Computed values

1. Ca3Pd4Sb4 in Immm, 121Sb Mössbauer spectrum: r²SCAN mean isomer shift against InSb 1.22 mm/s
2. Tl₄PbI₆ in Pbam: r2SCAN+rVV10 shifted to the HSE06 gap onset of direct absorption at 1 per μm 3.03 eV, computed onset above band gap 0.22 eV, onset of direct absorption at 10 per μm 3.40 eV, direct absorption at 589 nm 0.00 per μm, efficiency of an ideal solar cell 0.5 μm thick by direct absorption 4.1 %
3. Pd₂AgAl in P4/mmm: r²SCAN mean Bader charge (Pd) -1.03 e, mean Bader charge (Ag) 0.06 e, mean Bader charge (Al) 2.00 e
4. K₄Mg₂PbSn in Amm2: r²SCAN formation energy -0.24 eV/atom